DFT results

When Mg2Cu3Ge2 in #12 is calculated with r²SCAN, the CIE L* is 82, the CIELAB a* is 1, the colour coordinate b* is 3 and the chroma C* is 3. We ran r²SCAN on Ca2PtZn7 in #115 and found that its electric field gradient V_zz at Ca is 0.59 ×10²¹ V/m², its (V_xx − V_yy)/V_zz at the Ca site is 0.01, its absolute value of eQV_zz/h at the calcium nucleus is 0.587 MHz and its highest Ca NQR frequency is 0.126 MHz.